Computed values

At the PBE0-D3(BJ)/SMD//B3LYP-D4 level, the aqueous cleavage of the Si-N bond of SiF2-NH in the ring SiF2NH(SiH2NH)2 (a cluster model of silicon nitride) by F⁻ (extra explicit waters: 3, etchant: 1 M, mechanism: associative, path: alternative to the lowest found) (remark: this method missed its lab check; ωB97M-V's Si-N barriers are far below those from measured etch rates) shows a Gibbs energy of activation at 25 °C taken as the largest increase from the reactants or any preceding minimum of 76.6 kJ/mol. At the r²SCAN-D4/SMD//B3LYP-D4 level, the aqueous oxidation of the Ge-Ge bond of GeH2F-GeH3 (a cluster model of germanium) by peracetic acid (3 further explicit waters, etchant at 1 mol/L, multistep oxidation) (remark: this method missed its lab check; ωB97M-V's barriers for Ge and SiGe are far above those from measured etch rates) shows a Gibbs energy of activation at 25 °C taken as the largest increase from the reactants or any preceding minimum of 70.2 kJ/mol and a log10 of the per-bond transition state theory rate in s⁻¹ at 25 °C in 1 M etchant of 0.5. At the ωB97M-V/SMD//B3LYP-D4 level, the wet-etch step in which NH₃ in water breaks the Ga-N bond of the GaN cluster model Ga(OH)₂(H₂O)-NHGa(OH)₂(H₂O) (3 additional explicit water molecules, 1 M etchant, pathway in which the metal first binds the incoming group) (remark: this method missed its lab check; the metal has fewer neighbors than in many solids, so may react far more easily than its film; the metal may hold too few waters; ωB97M-V's barriers on metals are below measured ones; forms with a further bridge, which can be much lower, were left out) shows a Gibbs energy of activation at 25 °C taken as the largest increase from the reactants or any preceding minimum of 57.0 kJ/mol and a log10 of the per-bond transition state theory rate in s⁻¹ at 25 °C in 1 M etchant of 2.8. According to LC-ωPBE-D3(BJ)/SMD//B3LYP-D4, the aqueous oxidation of the Ge-Sn bond of Ge(OH)3-SnH3 (a cluster model of GeSn) by peracetic acid (3 further explicit waters, etchant at 1 mol/L, multistep oxidation) (remark: this method missed its lab check; B3LYP-D4 and ωB97M-V disagree, so the saddle may be misplaced) has a Gibbs energy of activation at 25 °C taken as the largest increase from the reactants or any preceding minimum of 133.2 kJ/mol and a log10 of the per-bond transition state theory rate in s⁻¹ at 25 °C in 1 M etchant of -10.5. According to PBE0-D3(BJ)/SMD//B3LYP-D4, the aqueous cleavage of the Ge-O bond of GeH3-OH by HCl (3 further explicit waters, etchant at 1 mol/L, its parts already together, an alternative to the lowest path found, direct path with no adduct) (remark: this method missed its lab check) has a Gibbs energy of activation at 25 °C taken as the largest increase from the reactants or any preceding minimum of 40.4 kJ/mol. According to ωB97M-V/SMD//B3LYP-D4, the breaking of the Si-O bond in a cluster model of SiO₂, Si(OSiH₃)₂(OH)-OSiH₃, by H₃PO₄ with H₃O⁺ participation in the aqueous phase (microsolvated by 3 additional H2O, c(preassociated etchant) = 1 mol/L, associative path) (remark: this method missed its lab check) has a Gibbs energy of activation at 25 °C taken as the largest increase from the reactants or any preceding minimum of 70.5 kJ/mol and a decadic logarithm of the Eyring–Polanyi rate per bond in s⁻¹ at 25 °C with the pre-formed etchant complex at 1 mol dm⁻³ of 0.4. At the r²SCAN-D4/SMD//B3LYP-D4 level, the wet-etch step in which H₃PO₄ in water breaks the Ga-As bond of the GaAs cluster model Ga(OH)₂(H₂O)-AsH₂ (no further explicit waters, etchant at 1 mol/L, a path on which the metal first binds the new group) (remark: this method missed its lab check; the metal has fewer neighbors than in many solids, so may react far more easily than its film; the metal may hold too few waters; ωB97M-V's barriers on metals are below measured ones) shows a Gibbs energy of activation at 25 °C taken as the largest increase from the reactants or any preceding minimum of 60.9 kJ/mol and a log10 of the per-bond transition state theory rate in s⁻¹ at 25 °C in 1 M etchant of 2.1. At the ωB97M-V/SMD//B3LYP-D4 level, Si–O bond cleavage in the silicon oxynitride cluster model Si(OSiH₃)₂(NH₂)-OSiH₃ by F⁻ in aqueous solution (3 additional explicit water molecules, 1 M etchant, associative mechanism) (remark: this method missed its lab check) shows a Gibbs energy of activation at 25 °C taken as the largest increase from the reactants or any preceding minimum of 71.8 kJ/mol, a log10 of the per-bond transition state theory rate in s⁻¹ at 25 °C in 1 M etchant of 0.2 and a log k2 (Eyring, per bond, k2 in M⁻¹ s⁻¹, 25 °C, infinite dilution) of 0.2.